First-principles data

| crystal | system | functional | remark | bulk-normalized out-of-plane polarization at the film's midplane [%] |
|---|---|---|---|---|
| a shorted capacitor of polar (Pca21) Hf0.5Zr0.5O2 (111) between Ir(111) electrodes | 6 cation planes thick, ordered alloy, fcc Ir strained to fit the film, abrupt single-domain model, polarization counted from cubic fluorite, with 1/2 H added for each outermost cation at its top interface, polarized toward the top interface | r2SCAN+rVV10 | not checked against measurements | 101 |
| shorted MIM capacitor with a wurtzite Al0.67Sc0.33N(0001) dielectric and Pt(111) electrodes | 8 cation planes thick, ordered alloy with zigzag chains of the rarer cation, fcc Pt strained to fit the film, single domain, with In in place of all the outermost cations at its top interface, polarized toward the top interface | r2SCAN+rVV10 | not checked against measurements; a band edge is near the Fermi level in r2SCAN+rVV10, so carriers may spill into the film | 106 |
| shorted MIM capacitor with a wurtzite Zn0.67Mg0.33O(0001) dielectric and Au(111) electrodes | single-domain film of 8 cation layers, minority cations ordered in zigzag chains, sharp interfaces, fcc Au electrodes strained to the film lattice | r2SCAN+rVV10 | not checked against measurements; an electrode reconstructed | 97 |
| shorted capacitor of wurtzite Al0.67Sc0.33N (0001) on Al(111) and under Ru(0001) | 8 cation planes thick, ordered alloy with zigzag chains of the rarer cation, fcc Al and hcp Ru strained to fit the film, abrupt single-domain model, polarized toward the top interface | r2SCAN+rVV10 | not checked against measurements; an electrode reconstructed | 105 |
| a shorted capacitor of polar (Pca21) HfO2 (111) between Ru(0001) electrodes | 6 cation planes thick, hcp Ru strained to fit the film, abrupt single-domain model, polarization counted from cubic fluorite, with 1/2 O added for each outermost cation at its top interface, polarized away from the top interface | r2SCAN+rVV10 | not checked against measurements | 89 |
| a shorted capacitor of tetragonal (P4mm) PbTiO3 (001) between RuO2-ended SrRuO3(001) electrodes | 17 cation planes thick, ending in PbO, cubic perovskite SrRuO3 strained to fit the film, abrupt single-domain model, with Ca in place of all the outermost cations at its top interface, polarized away from the top interface | r2SCAN+rVV10 | not checked against measurements; a band edge is near the Fermi level in r2SCAN+rVV10, so carriers may spill into the film | 68 |
| shorted parallel-plate capacitor made of (0001)-oriented WZ ZnO and (111)-oriented, titanium-terminated TiC electrodes | t = 8 cation layers, B1 TiC strain-matched to the film, single-domain state | r2SCAN+rVV10 | not checked against measurements; the electrode is strained by up to 5.7%; an interface reacted; a band edge is near the Fermi level in r2SCAN+rVV10, so carriers may spill into the film | 106 |
| MFM capacitor at V = 0 (film: Pca21 HfO2 (001), both electrodes: Mo (110)) | 8 cation planes thick, bcc Mo strained to fit the film, abrupt single-domain model, polarization counted from cubic fluorite, with 1/2 N added for each outermost cation at its top interface, polarized away from the top interface | r2SCAN+rVV10 | not checked against measurements | 106 |
| metal-ferroelectric-metal stack of (111)-oriented Pca2_1 Hf0.5Zr0.5O2 and Pt(111) electrodes at zero bias | 6 cation planes thick, ordered alloy, fcc Pt strained to fit the film, abrupt single-domain model, polarization counted from cubic fluorite, with La in place of all the outermost cations and 1/2 O removed for each outermost cation at its top interface, polarized away from the top interface | r2SCAN+rVV10 | not checked against measurements | 68 |
| a shorted capacitor of wurtzite AlN (0001) between Pt(111) electrodes | 8 cation planes thick, fcc Pt strained to fit the film, abrupt single-domain model, with 1 N added for each outermost cation at its top interface, polarized toward the top interface | r2SCAN+rVV10 | not checked against measurements; an electrode reconstructed | 98 |
| MFM capacitor at V = 0 (film: Pca21 Hf0.5Zr0.5O2 (001), both electrodes: Mo (110)) | 8 cation monolayers, chemically ordered alloy, epitaxially strained bcc Mo, ideal abrupt monodomain, nonpolar reference cubic fluorite, Nb substituted for the electrode metal in the plane next to the film at the top interface, P pointing into the top interface | r2SCAN+rVV10 | not checked against measurements | 93 |
| metal-ferroelectric-metal stack of (111)-oriented Pca2_1 HfO2 and Cr(111) electrodes at zero bias | 6-cation-layer film, bcc-Cr strained to the film lattice, abrupt monodomain model, polarization referenced to the cubic fluorite phase | r2SCAN+rVV10 | not checked against measurements; the electrode is strained by up to 5.6% | 118 |